Computed values

compound & symmetry & functional & result \\
\hline
Ba5P2OS & Cmc2_1 & r2SCAN+rVV10 & electrons per atom (filled shells, Ba 5p) 5.9; band centre from the valence band top (filled shells, Ba 5p) -13.21 eV; electrons per atom (filled shells, P 3p) 4.9; band centre from the valence band top (filled shells, P 3p) -0.93 eV; electrons per atom (filled shells, O 2p) 5.2; band centre from the valence band top (filled shells, O 2p) -3.01 eV \\
BaIn2Ge2 & P-3m1 & r²SCAN & electrons per atom (filled shells, Ge 4s) 1.5; band centre from the Fermi level (filled shells, Ge 4s) -8.17 eV; electrons per atom (filled shells, Ge 4p) 3.3; band centre from the Fermi level (filled shells, Ge 4p) -2.40 eV \\